| compound | symmetry | case | method | remark | highest phonon wavenumber at q = 0 (without LO–TO splitting) [cm⁻¹] |
|---|---|---|---|---|---|
| In2Ga2AsSb3 | P-4m2 | on the lattice of In2Al2AsSb3 | r²SCAN | without LO-TO splitting | 217 |
| MnFe2Ni | I4/mmm | biaxial ε∥ = +2%, (001) plane | r²SCAN | doubtful: it relaxed to a cell whose proportions differ from the given one's by over 8%; without LO-TO splitting | 300 |